Simulation summary

Formula  Space group  System  Method  Remark  Result
Ni2TeSe3  R-3m  sheet, 1 layer  r2SCAN+D3(BJ)  -  work function Φ 4.84 eV
Cs₂RuF₂I₄  I4/mmm  -  r²SCAN  doubtful  harmonic mean of the directional hole effective masses 3.104 m₀
Nb₆VPt (100) surface  I4/mmm  11.4 Å thick film  optB88-vdW  -  work function Φ 4.08 eV
CoCuIn₂  P4/mmm  neutral Co-site vacancy, supercell of 32 atoms  PBEsol  doubtful  total spin magnetic moment of the cell 0.826 μB